DFT results

Compound; Space group; System; Method; Remark; Result
hydroxylated monoclinic ZrO2(001), with 7.5 bridging OH per nm², after replacing 1.9 OH per nm² by Br; -; 1.07 nm² cell; r²SCAN+rVV10; -; "⟨q_Bader⟩, added Br, CN_Zr = 2 -0.66 e; average Br–Zr bond length of added Br bonded to 2 Zr 2.899 Å"
3C-SiC; -; Ni interstitial (Ni_{i}), charge +1, 1 unpaired electron; DFT (PBEsol); -; "interatomic distance between Ni and the closest of the carbon atoms neighboring it or its unrelaxed position 1.93 Å; d(Ni–C) for the 2nd–3rd closest C neighboring Ni or its starting site 1.95 Å; Ni–C distance (4th nearest C among the neighbors of Ni and of its original site) 2.04 Å; nickel–silicon separation (2 closest Si atoms neighbouring Ni or its initial position) 2.24 Å; Ni–Si distance for the 3rd nearest Si atom among the neighbors of Ni and of its initial site 2.25 Å; length of the 4th to 6th shortest Ni···Si contacts among Si atoms neighboring Ni or its site before relaxation 2.33 Å"
Si0.5Ge0.5(100)-(2×1):Cl (one Cl per dimer atom); -; "etch step (*Si)GeCl3 + *Si-Cl → *Si-*Si + GeCl4(g), where the two that stay were already bonded before the step (GeCl4 leaving, with a neighbour's Cl; once the site has reacted with 2 HCl), at the Ge that starts bonded to Cl at 2.15, Cl at 2.16, Cl at 2.16 and Si at 2.45 Å, whose 2.45 Å bond breaks, 1.22 nm² cell"; HSE06-D3(BJ)//r²SCAN+rVV10; "r2SCAN+rVV10 missed its lab check on desorption; includes the strain of a crowded layer; may include the relief of strain in an etched pit; one random arrangement of the alloy"; "reaction energy ΔE with the products at infinite separation 1.90 eV; E_des of the gaseous product 0.54 eV"
Si; -; pair made of substitutional Au and the Mn interstitial (Au_{Si}–Mn_{i}), charge 0, spin 2, about Cs symmetry, nucleus: Si with 3 Si at 2.33 to 2.38 Å, 1 Au at 2.44 Å and 1 Mn at 2.77 Å, 2.77 Å from the atom with the most spin; r²SCAN on HSE06 geometries; "sensitive to the k-mesh; the isotropic part lacks core polarization"; "²⁹Si isotropic hyperfine coupling constant -11.9 MHz; axial spin-dipolar term b of the ²⁹Si A-tensor (A∥ = a_iso + 2b) -2.51 MHz"
AlN; -; pair made of a Sc substitutional on Al and a Zr substitutional on Al (ScAl–ZrAl), in its lowest form at each charge; hybrid DFT (HSE06); not checked against measurements; "hydrostatic strain-induced shift in formation energy for charge state q = 0 at ΔV/V = -1.5% 344 meV; hydrostatic strain-induced shift in formation energy for charge state q = 0 at ΔV/V = +1.5% -334 meV; formation energy at -2% (001) biaxial strain relative to the unstrained crystal, q = 0 717 meV; formation energy at +2% (001) biaxial strain relative to the unstrained crystal, q = 0 -778 meV; ΔE_form (-1% strain, uniaxial stress ∥ [100], q = 0, most stable orientation) 106 meV; ΔE_form (+1% strain, uniaxial stress ∥ [100], q = 0, most stable orientation) -157 meV"
the gas-phase ligand exchange InF3 + Si(CH3)3(N(CH3)2) → In(N(CH3)2)F2 + SiF(CH3)3; -; -; ωB97M-V//ωB97X-D3(BJ); not checked against measurements; enthalpy of activation at 298 K (singlet pathway, from separated reactants) -66.5 kJ mol⁻¹
Ge; -; pair made of substitutional N and the O interstitial (N_{Ge}–O_{i}), at the measured lattice, charge 0, spin 1/2, about C1 symmetry, nucleus: Ge with 4 Ge at 2.45 Å, 6.17 Å from the atom with the most spin; PBEsol on HSE06 geometries; -; spin-up minus spin-down electron count in the atom's Voronoi cell 0.019 electrons
indium gallium oxide (amorphous, 3 In per 1 Ga); -; "Ga atom (bonded to 6 O; 2.43 Å from the defect) at interstitial H (charge +1; as a hydroxyl; nearest metals Ga at 2.4 Å, In at 2.6 Å, In at 2.7 Å, In at 2.8 Å and In at 3.1 Å)"; DFT (r2SCAN); "not checked against measurements; a learned potential made the glass; without the cell's charged background, about 0.2 eV higher per unit of positive charge; with the core hole its sign may differ"; "initial-state Ga 1s core-level binding energy shift relative to the Ga average in the defect-free film -0.40 eV; ΔEB(Ga 1s, initial state) with respect to the same site in the defect-free cell 0.12 eV"
Y:ZrO2 in the antipolar Pbca phase, 12.5 cation% Y, with compensating V_O on 3.12% of O sites; -; clamped to the polar phase's (111) plane at +2% biaxial strain, in its own lowest orientation, one quasi-random Zr28Y4O62 cell; DFT (r2SCAN); not checked against measurements; "short lattice constant of the pseudocubic cell 5.144 Å; intermediate axis length of the pseudocubic unit cell 5.200 Å; long-axis lattice parameter of the pseudocubic cell 5.305 Å"
hydroxylated monoclinic HfO2(001), with 7.6 bridging OH per nm²; -; "surface Hf atom (bonded to 6 O, and to F of the adsorbate; 1.1 Å below the adsorbate-free surface's top heavy atom) beside reacted MoF6 (split into F5MoO (with O from the slab, on Hf) and F (on Hf)), coverage 0.95 per nm²"; PBEsol ΔSCF on r²SCAN+rVV10 geometries; "its lab check passed, but had no case like this; its calibration, in a metal, may not carry over; other products may be lower; less sure for a transition metal in a compound"; Hf 4f7/2 core ionization energy (relative to the vacuum level of the surface with no adsorbate, calibrated using one experimental peak) 21.01 eV
threefold-coordinated C atom with one dangling bond and three Si neighbours, near the interface between SiO2 and the polar (0001) and (000-1) faces of 4H-SiC (model no. 4); -; 0.7 Å into the 4H-SiC from interface 2, the C face, (000-1), of 4H-SiC against SiO2, total charge 0, reaction: C• + H2 → C-H + H; HSE06 + transition-state theory with a kT/h prefactor; "one path at one site in one model; this method missed its lab check"; "log10 of the ZPE-corrected forward rate constant in s⁻¹ at 125 °C 9.1; log10 of the ZPE-corrected forward rate constant in s⁻¹ at 400 °C 10.9; log10 k_−1 (k_−1 in s⁻¹, reverse step, ZPE-corrected) at 125 °C 9.5; log10 k_−1 (k_−1 in s⁻¹, reverse step, ZPE-corrected) at 400 °C 11.1"
subsurface interstitial B under the ferromagnetic Ni(100) surface; -; 1.8 B atoms/nm², most stable site up to 2.15 Å deep; rev-vdW-DF2; a host atom moved far off its site; "vertical position of B above the clean surface's outermost atoms -0.88 Å; B–Ni nearest-neighbour distance 1.91 Å; Bader effective charge of B 0.02 e; ΔM_slab -2.1 μ_B"
reaction Zr(CH3O)(MeCp)(CH3)* → Zr(CH3O)(CH3)* + (MeCp)* on Si-terminated ZrSi2(021) (axes c < a < b); -; -; RPBE//rev-vdW-DF2; -; activation energy (Ea) relative to the adsorbed reactant state 1.73 eV
indium gallium oxide (amorphous, 1 In per 2 Ga); -; "Ga atom (bonded to 6 O; 3.69 Å from the defect) at an O vacancy holding two H (charge 0; as two H on metals; the missing O was bonded to 3 Ga; nearest metals Ga at 1.9 Å, Ga at 2.3 Å, Ga at 2.4 Å, Ga at 2.9 Å and Ga at 3.0 Å)"; HSE06 on r²SCAN geometries; "such values missed their lab check; a learned potential made the glass"; ⁷¹Ga quadrupole coupling constant (C_Q) -6.6 MHz
second transition state in the aqueous cleavage of the Si-N bond of Si(SiH3)2(NH2)-NHSiH3 (a cluster model of silicon-rich nitride) by water; -; "3 further explicit waters, in pure water, associative path; at this point: 2 H transfers"; ωB97M-V/SMD//B3LYP-D4; -; "Si(central)–N(leaving) Wiberg index 0.62; IAO net charge q(Si) of the central atom 0.93 e; charge of the departing N atom in the intrinsic atomic orbital basis -0.95 e"
Re adatom on free-standing monolayer 2H-WS2; -; -; dielectric-dependent range-separated hybrid r²SCAN; -; "most positive stable charge state 1 e; minimum stable charge state -1 e"
reaction Hf(N(CH3)2)3(NH2)(Cp)* → Hf(N(CH3)2)3Cp(NH)* + H* on Hf/N-terminated HfN(100); -; -; rev-vdW-DF2; "this method missed its lab check; only an estimate, as no saddle converged"; activation energy (Ea) relative to the adsorbed reactant state 1.06 eV
zinc-blende InP; F-43m; Se on P's site next to interstitial H, in its lowest form at each charge; DFT (r2SCAN); the pair may not be bound; "V_rel (q = +2, EF = VBM) 24.1 Å^3; relaxation volume for q = +2, EF at the CBM 51.5 Å^3; (dE_f/dε_∥)_min over orientations, (001) biaxial strain, tension positive, q = +2, EF = E_VBM -97 meV/%; max. slope of formation energy vs. (001) biaxial tensile strain across orientational variants of the defect, q = +2, EF = VBM -86 meV/%; strain sensitivity of the defect formation energy under [110] uniaxial tensile stress, signed minimum over orientations (q = +2, Fermi level at VBM) -59 meV/%; upper limit over orientations of the formation energy vs. tensile strain slope, uniaxial stress along [110], charge +2, Fermi energy at the valence band edge -37 meV/%"
ScAl; Pm-3m; freestanding (111) thin film (t = 0.49 nm), 5 atomic layers, both faces Al-terminated, 300 K, current along [1-21]; DFT (r2SCAN); "not checked against measurements; partly reconstructed from the ideal cut; magnetic here, unlike the bulk, perhaps spuriously; functionals differ widely on its moments"; "ballistic conductance per unit width G/W 2.69 G₀/nm; specific ballistic conductance Gb/A 0.428 ×10¹⁵ S/m²; ballistic conductance per area normalized to the bulk value 1.12; ratio of electrical conductivity to that of the bulk for a common constant relaxation time 0.704; majority-spin fraction of the ballistic conductance 45 %"
initially bare MgO(100), then modified (O replaced by 2 F: 11.4 per nm²); -; recoil ejection of MgF4 from the surface, kick along the outward normal to the group MgF4 as a whole with ligands that it shared with its neighbours, which has 1 Mg-F and 7 F-Mg bonds to the surface and whose Mg lies 0.45 Å below the highest atom, 1.41 nm² cell at 0 K, one trajectory after a recoil of 23.88 eV; r²SCAN molecular dynamics; the fragment may still share charge with the slab where its flight was stopped; "z(70.64 fs) − z(0) for MgF4 3.55 Å; z(83.99 fs) − z(0) for MgF4 4.03 Å"
Ir; Fm-3m; interstitial C next to a vacancy of Ir; LAK + defect scattering theory; -; residual resistivity per atomic percent in the dilute limit 5.56 μΩ cm per at.%
reaction Ru(Me-amd)2(CO)2* → Ru(Me-amd)(CO)2* + Me-amd* on Ru(0001) precovered with 12.6 Si per nm²; -; 1.59 nm² cell, Me-amd: N,N'-dimethylacetamidinate; optB88-vdW//rev-vdW-DF2; "the same calculation in rev-vdW-DF2 missed its lab check on clean surfaces' barriers; the layer has a lower arrangement that the search missed; the surface itself rearranges; the search may have missed a lower arrangement of the layer; the path may rise further; only an estimate, as no saddle converged"; TS energy vs. gas-phase reactant -1.12 eV
non-crystalline In–Ga–Zn oxide with [In]:[Ga]:[Zn] = 2:3:1; -; "Ga atom (bonded to 5 O; 2.50 Å from the defect) at an O vacancy with one H 6.0 Å away (charge -1; as H on metal; the missing O was bonded to 1 In and 2 Ga; the metals nearest to the vacant site are In at 2.0 Å, Zn at 2.3 Å, Ga at 2.5 Å, Ga at 3.0 Å and In at 3.1 Å)"; DFT (r2SCAN); "such values missed their lab check; a learned potential made the glass; it may ionize in a larger cell; metals trap two of the electrons, and in HSE06 such forms are almost never as stable as charge +1"; "⁷¹Ga quadrupole coupling constant (C_Q) 14.4 MHz; quadrupole asymmetry parameter η 0.39"
pristine Co(0001); -; ordered monolayer of the carboxylic acid C8H8O2 (R-COOH → RCOO* + ½ H2, R = benzyl), 3.81 molecules per nm², 2 per cell; BEEF-vdW on rev-vdW-DF2 geometries; not checked against measurements; "reaction energy per molecule relative to the uncoated surface and gas-phase molecules (negative = favorable) -0.97 eV; work function Φ of the uncoated substrate 5.14 eV"